Crystal	Space group	System	experiment	Functional	Remark	Calculated band gap [eV]
Cr2OSBr2	Pmmn	-	-	TM	-	0.69
iron monosilicide	F-43m, cubic	-	FeSi (B20, P213): band gap 0.06 eV (approximate value)	DFT (LDA)	doubtful: so small a gap may close between the k-points	0.06
indium sesquitelluride	Cmc21, orthorhombic	under biaxial strain of +0.5% in the (001) plane	unstrained In2Te3 (F-43m): band gap 1.0 eV (298 K)	PBEsol+D3	-	0.22
InCu5Sn2	Pmm2	-	-	TPSS	-	0.00